Calculated properties

When gaseous Ga(OAc) (name: (acetato)gallium) is calculated with ωB97M-V without VV10//ωB97X-D3(BJ), the permanent dipole moment is 0.50 D.